[r2SCAN+U] Cu2O2Sr(100) surface (I41/amd, tetragonal) (remark: may be polar): γ_surf = 0.96 J/m^2
[r2SCAN+rVV10] O4SeSr(001) surface (I41/a, tetragonal): γ_surf = 0.62 J/m^2
[r2SCAN meta-GGA] Sc4PtGe3 (Pmm2), (001) surface: γ_surf = 1.04 J/m^2
[r2SCAN meta-GGA] GeHg2P4Si(103) surface (I-4, tetragonal) (remark: may be polar): γ_surf = 0.73 J/m^2
[r2SCAN+rVV10] RbSm(CO3)2 (C2/c), (10-1) surface: γ_surf = 0.60 J/m^2
[r2SCAN meta-GGA] Hf5N2(10-17) surface (R-3m, rhombohedral): γ_surf = 1.78 J/m^2
[r2SCAN meta-GGA] Ga2SiTe (I-42d), (211) surface: γ_surf = 0.72 J/m^2
[r2SCAN meta-GGA] CrTiV2(015) surface (Immm, orthorhombic): γ_surf = 2.21 J/m^2
[r2SCAN meta-GGA] CuGaMg2S4(102) surface (I-42m, tetragonal): γ_surf = 0.64 J/m^2
[r2SCAN meta-GGA] Mo6Nb(02-21) surface (R-3m, rhombohedral): γ_surf = 3.25 J/m^2
[r2SCAN meta-GGA] AlFe14V(010) surface (Cmmm, orthorhombic): γ_surf = 2.49 J/m^2
[r2SCAN+rVV10] BCuS2(102) surface (I-42d, tetragonal): γ_surf = 0.67 J/m^2